Simulation summary

When the Ti-decorated Σ7(321)/[-111] STGB in fcc-Cu (substitutional solute on the Cu site, 1.05 atoms nm⁻²) is calculated with DFT-r2SCAN, the shortest Ti-Cu distance is 2.53 Å, the Bader charge of the Ti solute is 1.44 e and the expansion normal to the boundary, relative to the clean one is 0.02 Å.